N at the Σ13 (431)[-111] symmetric tilt grain boundary in bcc Mo, one solute atom per 1.01 nm² by PBEsol (remark: only its sign in r2SCAN was checked against measurements) => change in Griffith work of interfacial separation per solute atom (Rice-Wang, negative if embrittling), solute kept at the site where cleavage finds it -0.42 eV
sulfur solute at the Σ7 CSL symmetric tilt boundary (321)[$\bar{1}$11] in fcc copper, one solute atom per 0.96 nm² by RPBE (remark: only its sign in r2SCAN was checked against measurements) => free-surface minus interface segregation energy per solute atom (Rice-Wang, negative = embrittling), with the most stable site on either fracture surface -1.26 eV